molybdenum mononitride (P3m1), substitutional Ti impurity at the Mo site (TiMo), 1 in 18 by GAM (remark: doubtful: it includes the strain energy of another functional's geometry) => energy of substitution -3.2 eV
MgCu2SiSe4 (Pmn21), Rh substituting for Si, 1 in 4 by PBEsol => energy of substitution 1.9 eV
Ba4Sn3O10 (I4/mmm), substitutional Pb impurity at the Sn site (PbSn) (site 2 of 2), 1 in 6 by MACE-MPA-0 (machine-learned potential) => energy of substitution 2.6 eV
NaLaS2O8 (P-1), substitutional Sr impurity at the La site (SrLa), 1 in 4 by PBEsol => energy of substitution 3.6 eV
Sc2Ir3Rh3B4 (P2/m), substitutional Pt impurity at the Rh site (PtRh) (site 1 of 3), 1 in 6 by r²SCAN => energy of substitution 0.2 eV
K3HWOS4 (Pmn21), substitutional I impurity at the S site (IS) (site 2 of 3), 1 in 16 by PBEsol => energy of substitution 0.5 eV
Pd7Sn (Fm-3m), substitutional Al impurity at the Sn site (AlSn), 1 in 4 by revTPSS (remark: doubtful: it includes the strain energy of another functional's geometry) => energy of substitution -0.1 eV
Sc4As3Te (Cmmm), substitutional Mo impurity at the Sc site (MoSc) (next to 5 As and 1 Te), 1 in 16 by r²SCAN+SOC (remark: doubtful: it includes the strain energy of another functional's geometry) => energy of substitution 4.1 eV
TiNbMoGa (P4mm), substitutional Pb impurity at the Ga site (PbGa), 1 in 8 by PBEsol => energy of substitution 1.6 eV
LaPt2PdSi2 (C2/m), substitutional Au impurity at the Pt site (AuPt), 1 in 8 by HSE06 => energy of substitution 1.6 eV
Ba4SiCl4 (C2/m), substitutional K impurity at the Ba site (KBa) (next to 4 Cl and 2 Si), 1 in 12 by r²SCAN (remark: doubtful) => energy of substitution 1.1 eV
wurtzite boron phosphide, substitutional As impurity at the B site (AsB), 1 in 24 by HSE06 => energy of substitution 5.1 eV
2H-MoTe2 (P63/mmc), K substituting for Mo, 1 in 8 by HSE06 (remark: doubtful: it includes the strain energy of another functional's geometry) => energy of substitution 4.2 eV
PZO (Imma), substitutional Sc impurity at the Zr site (ScZr), 1 in 6 by HSE06 => energy of substitution 2.6 eV
Ti3C2O (C2/m), substitutional Sn impurity at the Ti site (SnTi) (site 1 of 2), 1 in 18 by r²SCAN+SOC (remark: doubtful: it includes the strain energy of another functional's geometry) => energy of substitution 6.2 eV
KAs2 (C2/m), substitutional Ba impurity at the K site (BaK), 1 in 12 by optB88-vdW (remark: doubtful: it includes the strain energy of another functional's geometry) => energy of substitution -0.4 eV
La2PdGe2 (C2/m), Pt substituting for Pd, 1 in 6 by N12 (remark: doubtful: it includes the strain energy of another functional's geometry) => energy of substitution -0.4 eV
TaNi9Sb2 (P4/mmm), substitutional Ti impurity at the Ta site (TiTa), 1 in 4 by PBEsol => energy of substitution -0.6 eV
Ba3Ga5 (P63/mmc), substitutional Sr impurity at the Ba site (SrBa) (18-fold site), 1 in 12 by r²SCAN => energy of substitution 0.3 eV
C15b MgLaNi4, substitutional Li impurity at the Mg site (LiMg), 1 in 4 by SCAN (remark: doubtful: it includes the strain energy of another functional's geometry) => energy of substitution 0.2 eV
Mg2VO4 (Fd-3m), substitutional Li impurity at the vanadium site (Li_V), 1 in 4 by r²SCAN => energy of substitution 3.3 eV
MgAg2GeS4 (I-4), Se substituting for S, 1 in 16 by PBEsol => energy of substitution 0.3 eV
TiTa2NbC4 (P4mm), substitutional Mo impurity at the Ta site (MoTa) (site 1 of 2), 1 in 8 by LDA (remark: doubtful: it includes the strain energy of another functional's geometry) => energy of substitution 1.4 eV
tungsten monoboride (C2/c), substitutional F impurity at the B site (FB), 1 in 14 by HSE06 => energy of substitution 2.3 eV